single Zn adatom at a square-microfacet (A-type) step on the Pd(111) surface / PBEsol / E_step − E_terrace (adatom at the lower step edge): -0.826 eV
single Bi adatom at a square-microfacet (A-type) step on the Re(0001) surface / r2SCAN+rVV10 / E_step − E_terrace (adatom at the lower step edge): -1.102 eV